Computed values

Compound; Space group; Case; Functional; Remark; Formation energy from the elements [eV/atom]
C10H8Br2F2Sb2Pt; P-1; -; r²SCAN; doubtful: it includes the strain energy of another functional's geometry; -0.06
tetragonal Fe6 Ge1 Si1; P4/mmm; FM ordering; GGA-PBEsol; -; -0.28
triclinic Cu3 Na3 P2 S6 Se2; P1; -; MACE-MPA-0 (machine-learned potential); -; -0.54
monoclinic Au1 Mg8 Pd2 Pt4 Zn1; P2/m; -; r²SCAN; -; -0.73
tetragonal Al4 Fe1 Sc2 Si2; I4/mmm; -; DFT-LDA; -; -0.56
rhombohedral Al1 Cr3 Mn2 S8; R3̄m; -; PET-OMat-S (machine-learned potential); -; -0.78
monoclinic Nb2 Ni1 Pt1; P2₁/m; -; r²SCAN; -; -0.42
monoclinic Al2 Fe9 Ga1; C2/c; -; r²SCAN; doubtful: it includes the strain energy of another functional's geometry; -0.11